Simulation summary

## CaNbO4 (space group P-1)
PBEsol results
remark: without LO-TO splitting
highest phonon wavenumber at q = 0 (without LO–TO splitting): 953 cm^-1

## Sr3Pd2Ge4 (space group C2/m)
MACE-MPA-0 (machine-learned potential) results
remark: without LO-TO splitting
highest phonon wavenumber at q = 0 (without LO–TO splitting): 200 cm^-1